Simulation summary

HfNb3Si2C6 (space group P3m1) | hybrid DFT (HSE06) | near-Fermi-level density of states (DOS, window half-width ≈ 0.4 eV): 0.285 states/eV per atom | Voigt–Reuss–Hill shear modulus: 79.15 GPa | VRH-averaged elastic modulus E: 209.6 GPa | C11: 340.8 GPa | C12: 125.6 GPa | C13: 127.7 GPa
CdI2-type HfS2, P = 4 GPa | r2SCAN+D3(BJ) | calculated minimum direct energy gap: 1.990 eV
RuIn3 (space group P42/mnm) | DFT (r2SCAN) | minimum optical phonon frequency ω_min at the Γ point (imaginary modes negative): 48.36 cm^-1
Ag3CuCl4 (space group I-42m) | mBEEF | calculated E_gap: 0.9 eV
Mg2CdP2 (space group P3m1) | GLLB-SC | CBM effective mass: 0.28 m₀
AgZnAsO4 (space group I-4) | DFT (LDA) | mean atomic volume: 14 Å³ per atom
MgLaRu2Ge2 (space group P4mm) | rev-vdW-DF2 | near-Fermi-level density of states (DOS, window half-width ≈ 0.2 eV): 0.436 states/eV per atom
MgIn2S4 (space group I-42m), at the lattice parameters of MgIn2Se4 | hybrid DFT (HSE06) | calculated E_gap: 2.5 eV